Calculated properties

According to G0W0@ωB97X-D3(BJ)//ωB97X-D3(BJ), gaseous RuCpEt (name: (cyclopentadienyl)(ethyl)ruthenium) (remark: not checked against measurements) has an IE of occupied level 1, numbered from the top with degenerate levels merged of 6.8 eV, an IE of occupied level 2, numbered from the top with degenerate levels merged of 7.2 eV, an IE of occupied level 3, numbered from the top with degenerate levels merged of 7.5 eV, an IE of occupied level 4, numbered from the top with degenerate levels merged of 8.5 eV, an IE of occupied level 5, numbered from the top with degenerate levels merged of 9.8 eV and an IE of occupied level 6, numbered from the top with degenerate levels merged of 10.0 eV.
According to G0W0@ωB97X-D3(BJ)//ωB97X-D3(BJ), gaseous AuMe (name: methylgold) (remark: not checked against measurements) has an IE of occupied level 1, numbered from the top with degenerate levels merged of 9.2 eV, an IE of occupied level 2, numbered from the top with degenerate levels merged of 10.8 eV, an IE of occupied level 3, numbered from the top with degenerate levels merged of 12.6 eV, an IE of occupied level 4, numbered from the top with degenerate levels merged of 14.4 eV and an IE of occupied level 5, numbered from the top with degenerate levels merged of 22.1 eV.
According to G0W0@ωB97X-D3(BJ)//ωB97X-D3(BJ), gaseous Ge(hmds) (name: (bis(trimethylsilyl)amido)germanium) (remark: not checked against measurements) has an IE of occupied level 1, numbered from the top with degenerate levels merged of 6.3 eV, an IE of occupied level 2, numbered from the top with degenerate levels merged of 9.5 eV, an IE of occupied level 3, numbered from the top with degenerate levels merged of 9.7 eV, an IE of occupied level 4, numbered from the top with degenerate levels merged of 10.0 eV, an IE of occupied level 5, numbered from the top with degenerate levels merged of 10.8 eV and an IE of occupied level 6, numbered from the top with degenerate levels merged of 11.2 eV.
According to G0W0@ωB97X-D3(BJ)//ωB97X-D3(BJ), gaseous Se(SH) (name: (sulfanyl)selenium) (remark: not checked against measurements) has an IE of occupied level 1, numbered from the top with degenerate levels merged of 9.1 eV, an IE of occupied level 2, numbered from the top with degenerate levels merged of 9.3 eV, an IE of occupied level 3, numbered from the top with degenerate levels merged of 9.5 eV, an IE of occupied level 4, numbered from the top with degenerate levels merged of 11.0 eV, an IE of occupied level 5, numbered from the top with degenerate levels merged of 12.2 eV and an IE of occupied level 6, numbered from the top with degenerate levels merged of 12.5 eV.
At the G0W0@ωB97X-D3(BJ)//ωB97X-D3(BJ) level, gaseous SiMe3(iPr) (name: isopropyltrimethylsilane) shows an IE of occupied level 1, numbered from the top with degenerate levels merged of 9.9 eV, an IE of occupied level 2, numbered from the top with degenerate levels merged of 10.8 eV, an IE of occupied level 3, numbered from the top with degenerate levels merged of 12.1 eV, an IE of occupied level 4, numbered from the top with degenerate levels merged of 12.1 eV, an IE of occupied level 5, numbered from the top with degenerate levels merged of 13.5 eV and an IE of occupied level 6, numbered from the top with degenerate levels merged of 13.9 eV.
According to G0W0@ωB97X-D3(BJ)//ωB97X-D3(BJ), gaseous SiF2(NEt2) (name: (diethylamido)difluorosilicon) (remark: not checked against measurements) has an IE of occupied level 1, numbered from the top with degenerate levels merged of 8.4 eV, an IE of occupied level 2, numbered from the top with degenerate levels merged of 9.3 eV, an IE of occupied level 3, numbered from the top with degenerate levels merged of 10.1 eV, an IE of occupied level 4, numbered from the top with degenerate levels merged of 12.5 eV, an IE of occupied level 5, numbered from the top with degenerate levels merged of 12.8 eV and an IE of occupied level 6, numbered from the top with degenerate levels merged of 13.4 eV.
According to G0W0@ωB97X-D3(BJ)//ωB97X-D3(BJ), gaseous Ta(NtBu)(NH2) (name: amido(tert-butylimido)tantalum) (remark: not checked against measurements) has an IE of occupied level 1, numbered from the top with degenerate levels merged of 6.4 eV, an IE of occupied level 2, numbered from the top with degenerate levels merged of 9.4 eV, an IE of occupied level 3, numbered from the top with degenerate levels merged of 10.5 eV, an IE of occupied level 4, numbered from the top with degenerate levels merged of 12.1 eV, an IE of occupied level 5, numbered from the top with degenerate levels merged of 12.3 eV and an IE of occupied level 6, numbered from the top with degenerate levels merged of 13.0 eV.
At the G0W0@ωB97X-D3(BJ)//ωB97X-D3(BJ) level, gaseous FeBr(CO) (name: bromo(carbonyl)iron) (remark: not checked against measurements) shows an IE of occupied level 1, numbered from the top with degenerate levels merged of 8.5 eV, an IE of occupied level 2, numbered from the top with degenerate levels merged of 9.6 eV, an IE of occupied level 3, numbered from the top with degenerate levels merged of 10.2 eV, an IE of occupied level 4, numbered from the top with degenerate levels merged of 10.4 eV, an IE of occupied level 5, numbered from the top with degenerate levels merged of 11.0 eV and an IE of occupied level 6, numbered from the top with degenerate levels merged of 11.4 eV.